Simulation summary

## Ac3Al4LaO12 (space group P4/mmm), temperature: 300, grain: 20
Boltzmann equation in PET-MAD, on a structure that the potential relaxed and DFT didn't results
mean lattice thermal conductivity at 300 K by the Boltzmann equation in a learned potential: 11.78 W/(m K)
lattice thermal conductivity in its best direction at 300 K by the Boltzmann equation in a learned potential: 12.89 W/(m K)
lattice thermal conductivity in its worst direction at 300 K by the Boltzmann equation in a learned potential: 11.22 W/(m K)
ratio of the best direction's lattice thermal conductivity to the worst's at 300 K by the Boltzmann equation in a learned potential: 1.15
mean lattice thermal conductivity with one isotope of each element at 300 K by the Boltzmann equation in a learned potential: 11.79 W/(m K)
free path beyond which half of the heat is carried at 300 K by the Boltzmann equation in a learned potential: 35.9 nm

## In3ScNa2Te6 (space group R-3m), spin-orbit: if heavy
the Boltzmann equation for a metal (r²SCAN, scaled by Ziman's formula, with PBEsol's spin-orbit correction) results
phonon-limited resistivity at 77 K by Ziman's formula in r2SCAN, with any correction for spin-orbit coupling: 13.71 μΩ cm

## Ca6C3N2 (space group Ibca)
HSE06 results
volume: 19.2 Å³/atom

## TiZrMgB6 (space group P6mm)
r2SCAN results
formation energy: -0.76 eV/atom

## ZnSb2Se (space group R3m)
HSE06 results
magnetic moment: 0.00 μB/atom

## Bi2SnZnCs4Te2 (space group Pccm)
r²SCAN, harmonic results
lowest optical phonon at Γ (negative if imaginary) by r2SCAN: 8 cm⁻¹
highest phonon at Γ without the LO shift by r2SCAN: 170 cm⁻¹
lowest phonon among the waves that double the cell (negative if imaginary) by r2SCAN: 5 cm⁻¹
most imaginary phonon (negative, or 0 if there is none) by r2SCAN: 0 cm⁻¹
top of the phonon spectrum by r2SCAN: 171 cm⁻¹
mean phonon frequency by r2SCAN: 72 cm⁻¹

## Sn2CuSbTe3Se (space group R3m)
HSE06 results
calculated band gap: 0.31 eV

## BiBa2O (space group Fd-3m)
r²SCAN+rVV10 results
density: 6.75 g/cm³
energy above competing phases: 383 meV/atom
cohesive energy: 4.10 eV/atom
states at Fermi level: 0.32 per eV per atom

## Sc2TeS (space group P6_3/mmc)
r2SCAN results
formation energy: -1.76 eV/atom

## hexagonal cobalt(II) oxide
r2SCAN results
formation energy: -1.11 eV/atom
expt.: CoO (cubic, Fm-3m): formation enthalpy -237.9 kJ/mol, or -1.233 eV/atom (298.15 K)

## Al2GaP3 (space group Cc), (0 1 0)-oriented surface
r2SCAN results
ionization potential: 5.86 eV

## ScBiSr2O6 (space group P2_1/c)
Boltzmann equation in the hybrid HSE06 results
share of the lattice thermal conductivity that is tunnelling between modes at 300 K by the Boltzmann equation in HSE06: 11.46 %
ratio of the best direction's lattice thermal conductivity to the worst's at 300 K by the Boltzmann equation in HSE06: 1.09
lattice thermal conductivity in its worst direction at 300 K by the Boltzmann equation in HSE06: 3.59 W/(m K)
mean width of the phonons, as a share of their frequency, at 300 K by the Boltzmann equation in HSE06: 2.84 %
mean lattice thermal conductivity in HSE06 at 300 K: 3.8 W/(m K)

## In4AsP3 (space group I-42m)
r²SCAN+rVV10 results
density: 4.99 g/cm³
energy above competing phases: 2 meV/atom
cohesive energy: 3.39 eV/atom

## In5CuK4Se10 (space group Cc)
r²SCAN+rVV10, at 0 K, by one route results
spontaneous polarisation: 3.8 μC/cm²

## Be3Co4Si (space group Im-3m)
r2SCAN results
volume: 8.9 Å³/atom

## Zn2Cu3Ni (space group P4/mmm)
PBEsol results
phonon-limited resistivity at 300 K along the best direction: 2.75 μΩ cm
ratio of the highest to the lowest resistivity by direction: 1.37
phonon-limited resistivity at 77 K by Ziman's formula: 0.51 μΩ cm
rise of the phonon-limited resistivity with temperature at 300 K: 0.362 % per K
Drude lifetime of the electrons at 300 K: 27.0 fs
plasma energy in PBEsol: 7.35 eV